Within MS-PBEl, monoclinic Mg2ZrMnN4 in P2/m is found to have a harmonic mean of the directional hole effective masses of 0.427 m₀ and a largest on-site spin moment of 2.837 μB.

Within TM, Ag3Cu3Sn2 in Pmmm (remark: doubtful: it includes the strain energy of another functional's geometry) is found to have an enthalpy of formation of 0.02 eV/atom.